formula & space group & case & theory & remark & result & experiment \\
\hline
NaAg2Br2I & P3m1, #156 & +3% biaxial strain in the (11-20) plane & DFT (PBE) & - & theoretical Eg (direct) 1.236 eV & - \\
B3N2P & Imm2, #44 & - & DFT (PBE) & - & distance from B to its farthest first-shell neighbor 1.669 Å & - \\
PdNi3GeSi3 & Pm & - & DFT (PBE) & - & mean distance between the palladium site and the 10 closest atoms 2.620 Å & - \\
NiCoIn & P6_3/mmc, #194 & - & DFT (PBEsol) & - & magnetization M 0.29 μB/atom & - \\
BaSrV2O6 & P63/mmc & - & PBE+U & - & unit-cell edge length a 5.709 Å; cell length c 9.250 Å & - \\
ordered Ga0.4Al0.6P0.4As0.6 & Cm, #8 & - & HSE06@PBE & - & theoretical Eg (direct) 2.528 eV & - \\
CoNiGeSi & P4mm, #99 & - & LAK & - & theoretical electronic band gap 0.00 eV & - \\
ordered Mg0.5Zn0.5Se & P3m1, #156 & +0.8% biaxial strain in the (0001) plane & DFT (PBEsol) & - & unit-cell edge length a 4.114 Å; cell length c 6.665 Å; volumetric mass density 4.210 g cm⁻³; mean distance to the closest neighbouring atom 2.478 Å; shortest Mg nearest-neighbour distance 2.534 Å; distance from Mg to its farthest first-shell neighbor 2.583 Å & - \\
cadmium thiogallate (CdGa2S4) & Fd-3m, #227 & - & B3LYP & - & theoretical electronic band gap 2.83 eV & CdGa2S4 (I-4): band gap 3.44 eV (single crystal, photoelectric measurements) \\
rhombohedral perovskite BiAlO3 & - & at 10 GPa & HSE06 hybrid DFT & - & theoretical Eg (direct) 3.925 eV & - \\
NaBBr4 & Cmcm, #63 & - & DFT (PBEsol) & without LO-TO splitting & highest optical phonon frequency at Γ 595 cm^-1 & - \\
wurtzite Si0.5Ge0.5 & P6_3mc, #186 & - & DFT (PBE) & - & mean atomic volume 22.1 Å³ per atom & - \\
Pb2ZnO3 & P4mm & - & rev-vdW-DF2 & - & CBM effective mass 0.60 mₑ & - \\
PbMgI4 & R-3m & - & r2SCAN meta-GGA & - & harmonic mean of the directional hole effective masses 0.954 mₑ & - \\
Cd4SnS6 & Cc & - & PET-OMat-S+D3(BJ) (machine-learned potential) & - & incompressibility 37 GPa & - \\
K2Li2AsBr & R3m, #160 & at 1 GPa & DFT-LDA & - & mean atomic volume 28.9 Å³ per atom & - \\